First-principles data

[PBEsol] Bi2O2S (bismuth oxysulphide) (space group Pnnm), biaxially strained by +1.5% in the (100) plane, cell otherwise fixed: conduction-band effective mass = 0.18 m_0
[PET-OMat-S (machine-learned potential)] Mn-Pt-Pd-Ni compound Mn2Pt2PdNi (space group P4mm) (remark: without LO-TO splitting): top zone-centre optical mode = 238 cm-1
[HSE06] cadmium tin telluride (CdSnTe2) (space group P4/mmm): cell volume per atom = 29.8 Å³ per atom
[r2SCAN] La-Li-Sn compound La3Li2Sn2 (space group Immm), (001) biaxial strain, ε = +1.2%: cell length a = 4.697 Å, b = 4.803 Å, c-axis length = 18.70 Å, ρ = 5.259 g/cm3, nearest-neighbor distance averaged over all atoms = 2.925 Å, shortest Sn–neighbor distance in the first coordination shell = 2.750 Å
[HSE06] Cd2Zn3S3Te2 (space group R3m): ρ = 4.984 g/cm3, nearest-neighbor distance averaged over all atoms = 2.468 Å, cell length a = 4.176 Å, c-axis length = 51.12 Å, average Cd-site bond length (first coordination sphere) = 2.554 Å
[DD-RSH-CAM] InNbO4 (space group P2/c), -2% biaxial strain in the (001) plane: theoretical energy gap = 5.95 eV
[rev-vdW-DF2] In2S3 (diindium trisulfide) (space group R-3m): median optical excitation energy = 4.352 eV
[HSE06] BaSiN2 (space group I-42d): ρ = 5.615 g/cm3, nearest-neighbor distance averaged over all atoms = 2.008 Å, cell length a = 5.513 Å, c-axis length = 7.528 Å, avg. NN distance at the Ba site (4 neighbors) = 2.804 Å
[GAM] Ba2OTe (space group P4/nmm), (001) biaxial strain, ε = -1%: theoretical energy gap = 1.95 eV [measured: unstrained Ba2OTe (P4/nmm): optical gap = 3.0 eV (approximate value)]
[PET-OMat-S (machine-learned potential)] Fe-Pd compound FePd5 (space group R32): elastic stiffness constant C44 = 40.73 GPa, VRH Poisson's ratio = 0.331, speed of sound (longitudinal, polycrystalline) = 4.189 km s⁻¹, shear sound speed (polycrystalline) = 2.104 km s⁻¹, Debye temperature from elastic constants = 285.8 K
[PBEsol] K-Ga compound KGa6 (space group Pm-3m): density of states N(E) averaged over approximately E_F ± 0.2 eV = 0.397 states/eV per atom
[PET-OMAD-S (machine-learned potential)] cobalt silver sulfide (Co2AgS4) (space group Fd-3m), pressurized to 7.5 GPa: cell volume per atom = 14.9 Å³ per atom